Computed values

Calculations on a (100) slab of MgPt₂Ni (space group I4/mmm, tetragonal) (7.8 Å thick film) with HSE06 hybrid DFT yield a net magnetic moment of 0.36 μB per atom.

With r2SCAN meta-GGA, we obtain for RhCo (space group I41/amd) a net magnetic moment of 1.50 μB per atom.

Calculations on the (101) surface of Zr2TiGa2 (space group P4/mbm) (9.9 Å film) with DFT (PBEsol) yield a net magnetic moment of 0.06 μB per atom.

Calculations on Sc2FeRuCo4C2 (space group I4/mmm) with r2SCAN+SOC yield a net magnetic moment of 0.41 μB per atom.